[rMS-RPBEl] Y2Pd2Au in P4/mbm, (100) surface, 7.4 Å film (remark: doubtful: it includes the strain energy of another functional's geometry): E_surf = 1.2 J m-2
[r2SCAN] (101) tetragonal Y3ScAg2 surface in P4/mmm, No. 123, d_slab = 13.6 Å: avg. NN distance rNN = 3.101 Å, film thickness (nucleus to nucleus) = 12.22 Å, minimum nearest-neighbour distance = 2.973 Å
[PBEsol] tetragonal Ta2Si in I4/mcm, No. 140: atomic volume = 16 Å³/atom
[r2SCAN] monoclinic Ca3Ag8Ga in Cm, No. 8, neutral vacancy on the Ca sublattice (next to 12 Ag, 3 Ca and 1 Ga), 36-atom supercell: D(E) averaged from about 0.4 eV below to about 0.4 eV above EF = 0.401 states/eV per atom
[HSE06] CsBH4 in F-43m, (001) surface, 7.2 Å film (remark: doubtful): theoretical Eg = 6.6 eV
[HSE06] rhombohedral LaNiO3 in R-3c, No. 167: spin polarization near EF = 100 %, maximum atom-resolved spin moment = 1.212 Bohr magnetons
[HSE06] Cs4BaCaCl4IBr3 in Amm2 (remark: doubtful: the cell and its end members may not have kept one structure): energy of mixing ΔE_mix (reference states: Cs4Ca2Cl4IBr3 and Cs4Ba2Cl4IBr3, both in space group Amm2) = -3.021 meV/atom
[r2SCAN] orthorhombic LaFeAl4 in Pmma, No. 51, Cd replacing Al (next to 6 Al, 2 Fe and 4 La), 1/16 substitution: lattice constant a = 7.744 Å, unit-cell parameter b = 4.065 Å, c-axis length = 7.056 Å, mean dopant–neighbour distance over the 12 closest atoms = 3.045 Å, relative change in mean atomic volume = 1.282 %
[r2SCAN+D3(BJ)] AlIn2Se3 in P1, sheet, 2 layers: electron effective mass = 0.20 m₀
[GAM] trigonal Ge3Bi10Se2Te21 in P3, No. 143, near configuration (remark: doubtful: it includes the strain energy of another functional's geometry): defect–defect interaction energy (negative if attractive) = -0.259 eV
[vdW-DF3-opt1] δ-WN in P-6m2, No. 187, As replacing W, 1/18 substitution (remark: doubtful: it includes the strain energy of another functional's geometry): energy of substitution = 2.1 eV
[PBEsol] monoclinic Ni2CuBi4 in P2_1/m, No. 11, Li replacing Cu, 1/4 substitution: lattice constant a = 3.917 Å, unit-cell parameter b = 12.58 Å, c-axis length = 6.670 Å, mean dopant–neighbour distance over the 2 closest atoms = 2.436 Å, relative change in mean atomic volume = 0.499 %
[PBEsol+SOC] Sc3MnN in R-3c: D(E) averaged from about 0.4 eV below to about 0.4 eV above EF = 1.131 states/eV per atom, maximum atom-resolved spin moment = 3.197 Bohr magnetons, magnitude of the largest atomic orbital magnetic moment = 0.024 Bohr magnetons
[HSE12] MgTe in R3m, In substituting for Mg (site 1 of 3), 1 in 21: theoretical maximum bandgap in the neighbourhood of the Fermi energy = 1.935 eV, theoretical occupied-unoccupied gap = 0.659 eV, net spin magnetization integrated over the cell = 1 Bohr magnetons, maximum atom-resolved spin moment = 0.261 Bohr magnetons; vs expt.: undoped MgTe (phase not stated): band gap 3.49 eV
[v2-sregTM] HfTiSb in P4/nmm, neutral Hf vacancy, 24-atom cell: D(E) averaged from about 0.4 eV below to about 0.4 eV above EF = 0.734 states/eV per atom
[PET-OMat-S (machine-learned potential)] CrMnAl2 in P4mm, (110) surface, 8.2 Å film: E_surf = 1.8 J m-2
[r2SCAN+SOC] tetragonal Sc3Ir2Zn in P4/mmm, No. 123, neutral antisite Ir on the Zn sublattice, 24-atom supercell, referenced to the pure elements (remark: doubtful: it includes the strain energy of another functional's geometry): defect formation energy = -1.2 eV
[HSE12s] FePd2Zn in P4/mmm: magnetic moment per atom = 0.9 μB/atom
[r2SCAN] Mg2B in C2/m: D(E) averaged from about 0.2 eV below to about 0.2 eV above EF = 0.290 states/eV per atom
[PBEsol] tetragonal Mo5CuAl2 in P-4m2, No. 115, neutral antisite Mo on the Cu sublattice, 32-atom supercell: D(E) averaged from about 0.4 eV below to about 0.4 eV above EF = 0.602 states/eV per atom
[PBEsol] (001) tetragonal TiNb4C4 surface in I4/m, No. 87, d_slab = 4.4 Å: D(E) averaged from about 0.2 eV below to about 0.2 eV above EF = 0.508 states/eV per atom
[vdW-DF2] orthorhombic HfNb2IrO8 in Cmmm, No. 65: D(E) averaged from about 0.4 eV below to about 0.4 eV above EF = 0.151 states/eV per atom
[HSE06+D3] orthorhombic ZnSbI in Cmcm, No. 63, two-dimensional (2D) nanosheet, layer count 2: EA = 3.9 eV
[HSE06] cubic Cs2MoBr6 in Fm-3m, No. 225, Se replacing Br, 1/24 substitution: D(E) averaged from about 0.4 eV below to about 0.4 eV above EF = 0.007 states/eV per atom, net spin magnetization integrated over the cell = 7 Bohr magnetons, maximum atom-resolved spin moment = 1.631 Bohr magnetons